| Compound | Symmetry | Case | Theory | Remark | Result |
|---|---|---|---|---|---|
| IrAl | R-3m | - | PBE | - | ħω_p (directional average) 4.311 eV; Drude plasma frequency for light polarized in the basal plane 4.305 eV; ħω_p,c 4.323 eV; (ρλ)_avg over directions 23.24 10⁻¹⁶ Ω m²; basal-plane resistivity scaling figure of merit (ρ<sub>0λ</sub>) 23.19 10⁻¹⁶ Ω m²; product of resistivity and electron mean free path along the c direction 23.34 10⁻¹⁶ Ω m² |
| rock-salt SnTe | Fm-3m | (001) surface, 9.4 Å film | LDA | doubtful: it includes the strain energy of another functional's geometry | surface energy σ 0.34 J m⁻² |
| ordered MgS<sub>0.5</sub>Se<sub>0.5</sub> | R3m | (11-20) face, 18.2 Å slab | LDA | - | EA 3.62 eV |
| ordered W<sub>0.5</sub>Mo<sub>0.5</sub>S<sub>0.5</sub>Te<sub>1.5</sub> | P3m1 | bismuth-on-molybdenum substitution, substitution level 1/4 | r²SCAN+rVV10 | - | theoretical gap between the highest occupied and lowest unoccupied levels 0.000 eV |
| ordered GaSb<sub>0.75</sub>As<sub>0.25</sub> | P-43m | - | PBE | - | ρ<sub>calc</sub> 5.255 g/cm^3; average nearest-neighbor distance ⟨d<sub>NN</sub>⟩ 2.597 Å; a-axis lattice constant 6.102 Å; mean interatomic distance between antimony and its 4 nearest neighbouring atoms 2.674 Å; mean interatomic distance between arsenic and its 4 nearest neighbouring atoms 2.550 Å |
| WS2 | P63/mmc | sheet, 1 layer | LDA | - | cleavage energy E<sub>cl</sub> 0.20 J m⁻² |
| HfNbC2 | P4/mmm | Zr substituting for Hf, 1 in 8 | r²SCAN+SOC | doubtful: it includes the strain energy of another functional's geometry | substitution energy 0.20 eV |
| ZrSeTe | P3m1 | 2D slab, 2 ML | LDA | - | density of electronic states g(E) within roughly 0.2 eV on either side of the Fermi level 0.265 states/eV per atom |
| ordered ScGa<sub>0.5</sub>Al<sub>0.5</sub>S<sub>3</sub> | R3 | neutral gallium on the scandium site (site 1 of 2), relative to the pure elements, supercell of 30 atoms | BLYP | doubtful: it includes the strain energy of another functional's geometry | defect formation energy 3.78 eV |
| ordered Cd<sub>0.5</sub>Hg<sub>0.5</sub>S<sub>0.5</sub>Te<sub>0.5</sub> | P3m1 | (11-20) face, 6.6 Å slab | r²SCAN+D3(BJ) | - | EA 4.10 eV |
| PbSnI4 | P2/m | sheet, 3 layers | PBE+D3(BJ) | - | EA 3.83 eV |
| ordered In<sub>0.8</sub>Ga<sub>0.2</sub>Sb<sub>0.6</sub>As<sub>0.4</sub> | Cm | - | PET-OMat-S (machine-learned potential) | - | V/N 32.3 A^3/atom |
| SnGe3 | P63mc | - | rSCAN | - | density of electronic states g(E) within roughly 0.4 eV on either side of the Fermi level 0.061 states/eV per atom |
| Ga<sub>2</sub>Al<sub>2</sub>N<sub>3</sub>As | Cm | (010) face, 8.4 Å slab | r²SCAN+SOC | doubtful: it includes the strain energy of another functional's geometry | surface energy σ 0.58 J m⁻² |
| NiSi2 | Fm-3m | (111) surface, 6.2 Å film | PET-OMat-S (machine-learned potential) | - | surface energy σ 1.14 J m⁻² |
| 2H-SiC | P63mc | (10-10) surface, 8.0 Å film, hydrogen-capped | r²SCAN | - | surface formation energy with respect to the bulk and H<sub>2</sub> molecules 0.008 J m⁻² |